First-principles data

Mg$_5$ZnO$_6$ in P31m (+3% biaxial strain in the (10-10) plane) was studied in rigid-ion Morse (force field), where its E$_{strained}$ − E$_{unstrained}$ equals 9.144 meV per atom and its direction-averaged in-plane stress σ$_{ip}$ (positive for tension) equals 4.376 GPa.
Ge$_2$BiSb$_3$Te$_8$ in Pm (+4.5% shear strain between [100] and [010]) was studied in DFT-PBEsol, where its E$_{strained}$ − E$_{unstrained}$ equals 4.478 meV per atom and its σ$_{shear}$ equals 0.850 GPa.